DFT results

compound, space group, case, theory, remark, result
CHCHCHCHCH adsorbed on C49 TiSi₂(021) with Si termination (a < c < b setting), -, -, RPBE//rev-vdW-DF2, the same calculation in rev-vdW-DF2 missed its lab check, formation energy relative to CH₄(g) and H₂(g) 6.94 eV
silicon (Si), -, "point defect Reᵢ, total magnetic moment 1 μB for q = 0 and 2 μB for q = -1", HSE, the spin is unsure; such energies were too low in their lab check, "E_abs for electron photoemission to the conduction band from q = -1 (vertical) 0.08 eV; vertical emission energy for radiative hole capture at charge state -1 1.06 eV; vertical excitation energy from the VBM to the defect level, initial charge state 0 1.11 eV"
a-Si₃N₄ surface bearing 4.3 NH₂ groups and 4.3 NH groups per nm², -, "(dimethylamino)dimethyl(3,3,3-trifluoropropyl)silane adsorbed, simulation cell cross-section 1.16 nm²", rev-vdW-DF2//r²SCAN+rVV10, not checked against measurements; one patch of a glass that a learned potential made; the slab has a lower form, "molecular adsorption energy, E(surface + molecule) − E(surface) − E(molecule) -0.76 eV"
gas-phase reaction Al(CH3)BrCl → AlCl + CH3Br, -, -, transition-state theory on r²SCAN-D4//PBE0-D3(BJ) with Lindemann falloff, the same calculation in ωB97M-V missed its lab check on main-group rates; the program warned about an electronic state, log10 of the rate coefficient in s⁻¹ at 300 °C with N₂ as bath gas at 100 Pa -23.3
gas-phase dissociative ionization e⁻ + Ru(EtCp) → Ru⁺ + EtCp + 2 e⁻, -, -, CCSD(T)//ωB97X-D3(BJ), not checked against measurements; a large triples correction; an atom's spin-orbit lowering may be too small, minimum energy thermochemically required for the reaction at 0 K 10.64 eV
reaction WBr5(g) + 3/2 Si3H8(g) → WSi2(s) + 5/2 SiBr2(g) + 6 H2(g), -, -, r²SCAN+rVV10//rev-vdW-DF2, "this method missed its lab check, putting depositions too far uphill", electronic energy of reaction -0.49 eV; reaction Gibbs energy at 200 °C with all gaseous species at partial pressures of 1 bar -4.07 eV; reaction Gibbs energy at 300 °C with all gaseous species at partial pressures of 1 bar -4.74 eV; reaction Gibbs energy at 400 °C with all gaseous species at partial pressures of 1 bar -5.41 eV
"Sc at the [12̄10](101̄1) STGB in hcp Ru (tilt axis [12̄10], boundary plane (101̄1))", -, Γ = 1/0.66 atoms/nm², GGA-PBEsol, only its sign in r2SCAN was checked against measurements, "Δ(2γ_int) per solute atom in the Rice-Wang model, solute at its most stable site on either fracture surface (negative = embrittling) -1.37 eV"
an isolated pair of neutral Ge and I atoms, -, "lowest electronic state found, relative to the separate atoms", scalar-relativistic Hartree-Fock, not checked against measurements, pair interaction energy at an interatomic distance of 0.7 Å 827.8 eV; pair interaction energy at an interatomic distance of 0.8 Å 506.1 eV; pair interaction energy at an interatomic distance of 0.9 Å 310.9 eV; pair interaction energy at an interatomic distance of 1 Å 195.8 eV; pair interaction energy at an interatomic distance of 1.1 Å 127.3 eV; pair interaction energy at an interatomic distance of 1.2 Å 85.01 eV
Os2Al3, I4/mmm, Al on Os's site, r²SCAN, -, Ω_rel (supercell size: 125 sites) 3.6 Å^3; Bader charge of the Al antisite atom 0.85 e
Al(N(CH3)2)2(CH3) adsorbed on Al-terminated γ-TiAl(110), -, -, detailed balance with unit sticking on r²SCAN+rVV10//rev-vdW-DF2, the same calculation in rev-vdW-DF2 missed its lab check on binding energies; the slab's lower magnetic state isn't used, log₁₀ of the desorption rate coefficient in s⁻¹ at 200 °C -9.0; log₁₀ of the desorption rate coefficient in s⁻¹ at 300 °C -3.9; log₁₀ of the desorption rate coefficient in s⁻¹ at 400 °C -0.3
alpha-phase Al₂O₃ with a clean exposed (0001) plane, -, "ordered monolayer of the thiol C11H24OS (R-SH → RS* + H*, R = 11-hydroxyundecyl, H* on a surface anion), 1-molecule cell, 5.11 molecules/nm²", r²SCAN+rVV10 on rev-vdW-DF2 geometries, this kind of calculation missed its lab check; such changes were mostly too negative, "surface-dipole contribution to the work function change on coating (vacuum-level step, no band bending) 1.01 eV"
gas-phase dissociation Nb(NtBu)(NEt2)⁺ (rearranged) → Nb(NtBu) + NEt2⁺ (rearranged), -, -, ωB97M-V//ωB97X-D3(BJ), not checked against measurements, energy of dissociation at 0 K 3.07 eV